compound & method & smallest separation between any niobium atom and another atom [Å] \\
\hline
1T''-NbTe$_{2}$ & r2SCAN+D3(BJ) & 2.668 \\